Calculated properties

Task: estimate the LDA result for K5AuBi2 in R-3m.
Answer: computed highest occupied to lowest unoccupied eigenvalue gap 0.181 eV

Task: estimate the PBEsol result for Si substituting for P in CdGePAs in Cc (1 in 8).
Answer: computed highest occupied to lowest unoccupied eigenvalue gap 0.000 eV

Q: What does HSE06 give for Cd substituting for Ga in In2GaSb3 in P21 (1 in 4)?
A: The computed highest occupied to lowest unoccupied eigenvalue gap is 0.000 eV.

Q: What does r2SCAN give for As₃In₇P₃Sb in Imm2?
A: The computed highest occupied to lowest unoccupied eigenvalue gap is 0.196 eV.

Task: estimate the r2SCAN result for neutral V_Sn in scandium zinc tin nitride (Sc₂ZnSnN₄) in Pm (simulation box of 32 atoms).
Answer: computed highest occupied to lowest unoccupied eigenvalue gap 0.000 eV

Task: estimate the HSE06 result for Fe_Ta in thoreaulite (O₆SnTa₂) (on 1 of 8 sublattice sites).
Answer: computed highest occupied to lowest unoccupied eigenvalue gap 0.178 eV and net spin magnetisation per cell 3 μ_B

Q: What does HSE06 give for tin germanide (SnGe₅) in Cm (remark: doubtful)?
A: The computed highest occupied to lowest unoccupied eigenvalue gap is 0.134 eV.

Task: estimate the DD-RSH-CAM result for a neutral In vacancy (3-fold site) in InAlO3 in R3 (40-atom cell).
Answer: computed highest occupied to lowest unoccupied eigenvalue gap 3.970 eV, net spin magnetisation per cell 3 μ_B and largest single-site spin moment (m_max) 0.760 μ_B

Q: What does mBEEF give for Sn_Sb (site 4 of 7) in Al₃In₅PSb₇ in Pm (on 1 of 14 sublattice sites)?
A: The computed highest occupied to lowest unoccupied eigenvalue gap is 0.000 eV.

Q: What does LDA give for S_P (next to 1 B) in AlBInP₃ in P3m1 (on 1 of 27 sublattice sites)?
A: The computed highest occupied to lowest unoccupied eigenvalue gap is 0.000 eV and the computed largest spacing between adjacent energy levels near the Fermi level is 0.222 eV.

Task: estimate the PBE0 result for As_O (site 1 of 3) in magnesium orthovanadate in Cmce (on 1 of 16 sublattice sites).
Answer: computed highest occupied to lowest unoccupied eigenvalue gap 1.691 eV, net spin magnetisation per cell 1 μ_B and largest single-site spin moment (m_max) 0.409 μ_B

Q: What does DD-r2SCANH give for Cl substituting for N (site 1 of 2) in orthorhombic BeSiN2 in Pna21 (6.25% Cl)?
A: The computed highest occupied to lowest unoccupied eigenvalue gap is 3.606 eV.

Q: What does LC-ωPBE give for neutral V_Pd in palladium silver fluoride (PdAg₂F₅) in P1̄ (simulation box of 32 atoms)?
A: The computed highest occupied to lowest unoccupied eigenvalue gap is 4.927 eV, the net spin magnetisation per cell is 0.000 μ_B and the largest single-site spin moment (m_max) is 0.716 μ_B.

Q: What does r2SCAN+D3(BJ)+SOC give for As₄BGa₇Sb₄ in P1?
A: The computed highest occupied to lowest unoccupied eigenvalue gap is 0.160 eV.

Task: estimate the HSE06 result for neutral v_O (next to 2 Ti and 1 V) in titanium vanadium oxide (TiVO₄) in Pmc2₁ (simulation box of 24 atoms).
Answer: computed highest occupied to lowest unoccupied eigenvalue gap 1.315 eV, net spin magnetisation per cell 4 μ_B and largest single-site spin moment (m_max) 1.369 μ_B

Q: What does r2SCAN+rVV10 give for Sb_Sn in Sr-Hg-Sn compound Sr₄HgSn₂ in R3̄m (on 1 of 8 sublattice sites)?
A: The computed highest occupied to lowest unoccupied eigenvalue gap is 0.000 eV.